{"compound": "ilmenite-type CaSnO₃", "method": "r2SCAN+U", "net magnetic moment [μB/atom]": 0.00}
{"compound": "MgBe₄CN₂", "space_group": "#166", "method": "PBE", "volume [Å³/atom]": 7.4}
{"compound": "LaPtBr", "space_group": "#14", "method": "PBE", "net magnetic moment [μB/atom]": 0.00}
{"compound": "LaAsO4", "space_group": "I41/a", "method": "r2SCAN", "formation energy [eV/atom]": -2.60, "experimental value": "LaAsO4 (P21/c): formation enthalpy = -1556.9 kJ/mol (298 K)"}
{"compound": "NaVO₂F₂", "space_group": "#4", "method": "r2SCAN", "net magnetic moment [μB/atom]": 0.00}
{"compound": "K₃AgTe₂", "space_group": "#167", "method": "r2SCAN", "formation energy [eV/atom]": -0.97}
{"compound": "BeCo2O4", "space_group": "Fd-3m", "method": "r2SCAN, of the electrons alone", "refractive index": 2.542, "birefringence": 0.000}
{"compound": "BaPtO₃", "space_group": "#221", "method": "vdW-DF3-opt2", "remark": "the crystal is unstable", "energy to give off O2 [eV per molecule]": -1.94}